DFT results

| Compound | Symmetry | Method | Result |
|---|---|---|---|
| monoclinic Cs2Ni2PaS4 | C2/m, No. 12 | r²SCAN | electron effective mass along b 1.0 m_e; electron effective mass at 23° from [101] 7.1 m_e |
| Ca9Y3Co4O24 | P1 | r2SCAN+U | electron effective mass at 10° from [1−10] 22 m_e; electron effective mass at 9° from [11−1] 40 m_e |
| monoclinic PbPdBr6 | C2/c, No. 15 | r2SCAN+rVV10 | electron effective mass along b 1.2 m_e; effective electron mass at 10° to the ab-plane normal 1.3 m_e; effective mass of electrons at an angle of 10° to the crystallographic a axis 3.4 m_e |
| LiTlSnSe2 | C2/m | r2SCAN+rVV10 | electron effective mass along b 0.20 m_e; m_e* at 16° from c 0.32 m_e; effective mass of conduction electrons along a direction inclined 16° to the reciprocal lattice vector a* 0.69 m_e |
| Sr2ZrSe4 | Pbam | r2SCAN+rVV10 | conduction-band effective mass along c 0.30 m_e; m_e*[100] 2.2 m_e; electron effective mass along b 7.0 m_e |
| rhombohedral BaCa2V2O8 | R-3m, No. 166 | r²SCAN | electron effective mass in the ab plane 3.0 m_e; conduction-band effective mass along c 2.9 m_e |
| triclinic CsAsBrF3 | P-1, No. 2 | r²SCAN | electron effective mass at 7° from [1−10] 2.3 m_e; electron effective mass at 26° from [110] 7.7 m_e; effective electron mass at 15° to the ab-plane normal 15 m_e |
| monoclinic Ca2Ti6O11N2 | Cm, No. 8 | r²SCAN | electron effective mass along b 0.92 m_e; m_e*[100] 2.1 m_e |
| triclinic C19H17ClO2 | P-1, No. 2 | r2SCAN+rVV10 | electron effective mass m* along a direction tilted 9° from the reciprocal axis b* 3.4 m_e; effective mass of electrons at an angle of 9° to the crystallographic a axis 13 m_e; m_e* at 5° from c 22 m_e |
| monoclinic C10H8CaF4O6 | C2/c, No. 15 | r2SCAN+rVV10 | effective electron mass m*_e (∥ [101]) 2.5 m_e; electron effective mass along b 2.6 m_e; electron effective mass at 19° from [10−1] 14 m_e |
| triclinic C18H20CuN6O8 | P-1, No. 2 | r2SCAN+rVV10 | effective electron mass m*_e (∥ [1−10]) 6.2 m_e |
| rhombohedral VSb3(PO4)6 | R3, No. 146 | r2SCAN+U | electron effective mass in the ab plane 0.81 m_e; conduction-band effective mass along c 0.77 m_e |
| CuHg2AlSe4 | I-4 | r2SCAN+rVV10 | electron effective mass in the ab plane 0.041 m_e; conduction-band effective mass along c 0.052 m_e |
| Cu2InCrO4 | P-3m1 | r2SCAN+U | electron effective mass in the ab plane 0.48 m_e; conduction-band effective mass along c 0.82 m_e |
| monoclinic Sr2La2MgMnO8 | C2/m, No. 12 | r2SCAN+U | electron effective mass along b 0.24 m_e; m_e*[100] 42 m_e |
| orthorhombic K2B2S5 | Pnma, No. 62 | r2SCAN+rVV10 | conduction-band effective mass along c 0.82 m_e; m_e*[100] 2.4 m_e; electron effective mass along b 37 m_e |
| tetragonal Sr2CuNSe | P4/mmm, No. 123 | r²SCAN | electron effective mass in the ab plane 0.75 m_e; conduction-band effective mass along c 0.19 m_e |
| rhombohedral BaIn2SnBr6 | R3, No. 146 | r2SCAN+rVV10 | electron effective mass in the ab plane 2.3 m_e; conduction-band effective mass along c 0.60 m_e |
| rhombohedral Ba2LaSbO6 | R-3, No. 148 | r²SCAN | electron effective mass in the ab plane 0.72 m_e; conduction-band effective mass along c 0.75 m_e |
| triclinic Bi2FeTiO6 | P1, No. 1 | r2SCAN+U | electron effective mass at 19° from [011] 0.68 m_e; electron effective mass at 18° from [01−1] 0.91 m_e; effective mass of conduction electrons along a direction inclined 26° to the reciprocal lattice vector a* 1.9 m_e |
| monoclinic NaCa4F10 | C2/m, No. 12 | r²SCAN | m_e*[100] 43 m_e |
| monoclinic C8H14N4O4S2Zn | C2/c, No. 15 | r2SCAN+rVV10 | effective mass of conduction electrons along a direction inclined 10° to the reciprocal lattice vector a* 14 m_e; electron effective mass along b 24 m_e |
| trigonal K2Cr2HAsO10 | P3_221, No. 154 | r²SCAN | electron effective mass in the ab plane 8.2 m_e; conduction-band effective mass along c 7.8 m_e |
| orthorhombic LiTlThSe3 | Cmcm, No. 63 | r2SCAN+rVV10 | m_e*[100] 0.53 m_e; electron effective mass along b 0.79 m_e; conduction-band effective mass along c 2.1 m_e |